Si(001)-(2×1):Cl, reaction Ge2H6(g) + Cl* → GeH3* + GeH3Cl(g) (exchange with a surface group; the two bonds swap partners) at a surface Si atom, 2.36 nm² cell | RPBE//r2SCAN+rVV10 (remark: not checked against measurements; includes a rearrangement after desorption; other bonds change too; the product isn't quite the equation's) | desorption energy of the gaseous product -1.23 eV
β-phase Ga2O3(010) surface after hydroxylation, with areal densities of 5.8 nm⁻² for terminal OH and 5.8 nm⁻² for bridging OH, reaction O-H* + Sn(tBu)(NMe2)3 → O-Sn(tBu)(NMe2)2* + HNMe2 (first ligand exchange), 1.37 nm² cell | RPBE//r2SCAN+rVV10 (remark: not checked against measurements; includes a rearrangement after desorption; other bonds change too) | desorption energy of the gaseous product -0.99 eV
amorphous SiO2 slab with an areal density of 4.1 OH per nm², etch step (*O)2SiF2 + HF(g) + H2O(g) → (*O)SiF3 + *OH + H2O(g) (HF breaking the Si-O back bond, with H2O as the proton's relay), at a site where one Si atom starts bonded to F at 1.58, F at 1.58, O at 1.59, O at 1.61 Å, 1.45 nm² cell | RPBE//r2SCAN+rVV10 (remark: not checked against measurements; a better way to the gas may need less; one patch of a glass that a learned potential made; one site of one small amorphous model; the reference surface relaxed to a lower form; the surface is metastable, as it has a lower form) | desorption energy of the gaseous product 0.30 eV
Ru(0001) with 8.9 F/nm² on the terrace, etch step *RuF4 + *F → RuF5(g) (the Ru is an adatom, and takes F from the terrace), 1.01 nm² cell | r2SCAN+rVV10 (remark: not checked against measurements; its electronic state is in doubt; the open-shell product is less sure) | desorption energy of the gaseous product (from its lowest adsorbed form found) 3.87 eV
hydroxylated α-Al2O3(0001) surface (15.3 bridging OH nm⁻²), reaction O-H* + Hf(NEt2)4 → O-Hf(NEt2)3* + HNEt2 (first ligand exchange), 1.37 nm² cell | RPBE//r2SCAN+rVV10 (remark: not checked against measurements; includes a rearrangement after desorption; other bonds change too) | desorption energy of the gaseous product -2.39 eV
bare GaN(10-10), etch step *Ga + *NH2 + HF(g) → *Ga-F + NH3(g) (HF turning NH2 into NH3; once the site has reacted with 2 HF), 0.99 nm² cell | RPBE//r2SCAN+rVV10 (remark: not checked against measurements; a better way to the gas may need less) | desorption energy of the gaseous product 0.92 eV
hydroxylated monoclinic HfO2(-111), with 2.3 terminal OH and 2.3 bridging OH per nm², reaction O-H* + Hf(NMe2)4 → O-Hf(NMe2)3* + HNMe2 (first ligand exchange), 1.31 nm² cell | HSE06-D3(BJ)//r2SCAN+rVV10 (remark: not checked against measurements; includes a rearrangement after desorption) | desorption energy of the gaseous product -0.21 eV
Nb(110) with 7.3 F/nm² on the terrace, etch step *NbF2 + *F → NbF3(g) (the Nb is an adatom, and takes F from the terrace), 1.23 nm² cell | r2SCAN+rVV10 (remark: not checked against measurements; a structure isn't fully relaxed; the open-shell product is less sure) | desorption energy of the gaseous product (from its lowest adsorbed form found) 3.67 eV